r²SCAN+rVV10 predicts that MgGe2Se5 (P2221, no. 17) has a volumetric mass density of 4.36 g/cc, an energy relative to the most stable decomposition products of 25 meV atom⁻¹ and an E_coh of 3.51 eV per atom. r2SCAN meta-GGA predicts that ZnScO (P-3) has a volumetric mass density of 5.02 g/cc, an energy relative to the most stable decomposition products of 73 meV atom⁻¹, an E_coh of 5.01 eV per atom and a D(EF) of 0.25 per eV per atom. DFT-LDA gives TiPd2Cu (P4/mmm, no. 123) a volumetric mass density of 10.00 g/cc, an energy relative to the most stable decomposition products of 141 meV atom⁻¹ and a D(EF) of 1.48 per eV per atom. DFT (PBEsol) predicts that Ti4Ta7Mn (P4/mmm, no. 123) has a volumetric mass density of 12.61 g/cc, an energy relative to the most stable decomposition products of 113 meV atom⁻¹ and a D(EF) of 1.52 per eV per atom. r2SCAN meta-GGA predicts that Hf3In2Ga (I4mm, no. 107) has a volumetric mass density of 11.09 g/cc, an energy relative to the most stable decomposition products of 40 meV atom⁻¹, an E_coh of 4.79 eV per atom and a D(EF) of 0.52 per eV per atom. r²SCAN+rVV10 predicts that W2Te3 (R-3) has a volumetric mass density of 9.84 g/cc, an energy relative to the most stable decomposition products of 143 meV atom⁻¹, an E_coh of 4.82 eV per atom and a D(EF) of 0.25 per eV per atom. r2SCAN meta-GGA gives Ti3BO (Cmcm, no. 63) a volumetric mass density of 4.90 g/cc, an energy relative to the most stable decomposition products of 56 meV atom⁻¹, an E_coh of 6.11 eV per atom and a D(EF) of 0.42 per eV per atom. r²SCAN+rVV10 gives MnZn2Ga2P4 (I-42m, no. 121) a volumetric mass density of 4.40 g/cc, an energy relative to the most stable decomposition products of 91 meV atom⁻¹ and an E_coh of 3.35 eV per atom. r2SCAN meta-GGA gives Al6C3N2 (R-3m, no. 166) a volumetric mass density of 3.15 g/cc and an E_coh of 5.58 eV per atom. Experimentally, it has a density of 3.04 g/cm³. r²SCAN+rVV10 predicts that NbMn2 (I4/mmm, no. 139) has a volumetric mass density of 7.32 g/cc, an energy relative to the most stable decomposition products of 59 meV atom⁻¹, an E_coh of 4.58 eV per atom and a D(EF) of 0.48 per eV per atom. r²SCAN+rVV10 predicts that BaIn2Sn2Sb2 (R-3m) has a volumetric mass density of 5.71 g/cc, an energy relative to the most stable decomposition products of -1 meV atom⁻¹, an E_coh of 3.31 eV per atom and a D(EF) of 0.00 per eV per atom. r2SCAN meta-GGA gives Li3BaHoO4 (Pnma, no. 62) a volumetric mass density of 5.85 g/cc and an energy relative to the most stable decomposition products of 22 meV atom⁻¹.